Calculated properties

[HISS] HfSc3C2S2 (No. 156), (11-20) face, slab thickness = 8.5 Å: calculated energy gap = 0.0 eV
[HISS] BaSrMg2Co2Ga4 (P4/mmm): calculated energy gap = 0.0 eV